| compound | case | method | remark | result |
|---|---|---|---|---|
| 4H-SiC | Fe_i center, total magnetic moment 0 μB for q = +2 and 1 μB for q = +1, metastable configuration at q = +1 | HSE06 | a lower electronic state was found; such barriers missed their lab check, and real ones can be far lower | Marcus capture barrier (electron capture at charge +2) 1.39 eV; classical capture barrier from the configuration-coordinate curves (hole capture at charge +1) 0.36 eV; Marcus capture barrier (hole capture at charge +1) 0.38 eV |
| AlN(0001) surface precovered with 3/4 ML NH2 and 1/4 ML NH3 atop Al, with 4.0 HF per nm² then adsorbed | 1.00 nm^2 surface supercell | r2SCAN+rVV10 | from a provisional projection; the polar slab has an unscreened field | mean ICOHP of the intact back bonds to N before the modification (surface Al bonded to 1 F of the added atoms) -5.66 eV; mean ICOHP of the intact back bonds to N after the modification (surface Al bonded to 1 F of the added atoms) -5.72 eV |
| initially clean α-Al2O3(0001) surface with 2.9 O atoms per nm² each replaced by 2 Br | 1.37 nm^2 surface supercell | HSE06//r2SCAN+rVV10 | a rebuilt layer, which a real surface needn't reach | highest occupied level of the slab's upper half (relative to vacuum) -8.19 eV; lowest unoccupied level of the slab's upper half (relative to vacuum) -3.61 eV |
| amorphous SiO2 with 4.1 OH per nm² | reaction O-H* + O-ZrCl3* → (O)2ZrCl2* + HCl (later ligand exchange; following O-H* + ZrCl4 → O-ZrCl3* + HCl; the grafted Zr is bonded to one O and one OH of the surface), 1.45 nm² cell | r2SCAN+rVV10 | one patch of a glass that a learned potential made | zero-point correction to the reaction energy (to the separated products) -0.17 eV |